Calculated properties

## Ni4FeZr [F-43m]
DFT (r2SCAN) results
magnetic moment per atom: 0.69 μB per atom

## Nd3Mn4Rh9B2 [P6/mmm]
DFT (r2SCAN) results
remark: 4f moments left out
magnetic moment per atom: 0.00 μB per atom

## TaHg2NaBr6 [Fm-3m]
r2SCAN+rVV10 results
magnetic moment per atom: 0.00 μB per atom

## AgCoF4 [Cmcm]
r2SCAN+U results
magnetic moment per atom: 0.00 μB per atom

## TiSnO3 [Pnma]
DFT (PBE) results
magnetic moment per atom: 0.00 μB per atom

## BeRe3V3Si2 [P-62m]
DFT (r2SCAN) results
magnetic moment per atom: 0.00 μB per atom

## NiAgO2 [P21/c]
r2SCAN+U results
remark: the magnetic order is undecided
magnetic moment per atom: 0.25 μB per atom

## Mg3SiTe [P4/nmm]
DFT (r2SCAN) results
magnetic moment per atom: 0.00 μB per atom